Simulation summary

Task: estimate the HSE06-D3(BJ)//r²SCAN+rVV10 result for the etch step (*O)2SiF2 + HF(g) + H2O(g) → (*O)SiF3 + *OH + H2O(g) (HF breaking the Si-O back bond, with H2O as the proton's relay; once the site has reacted with 2 HF) on bare α-quartz SiO2(0001) closed by siloxane bridges (1.44 nm² cell) (remark: not checked against measurements; a better way to the gas may need less).
Answer: E_des of the gaseous product 0.60 eV

Task: estimate the HSE06-D3(BJ)//r²SCAN+rVV10 with a CCSD(T) cluster correction result for the etch step (*Si)(*SiH)2Si• + SF4(g) → (*Si)(*SiH)2SiF + SF3(g) (the dangling bond taking F from SF4) on Si(110) with a monolayer of H (one on each outermost Si atom) (1.25 nm² cell) (remark: not checked against measurements; a structure isn't fully relaxed; its electronic state is in doubt).
Answer: E_des of the gaseous product 0.19 eV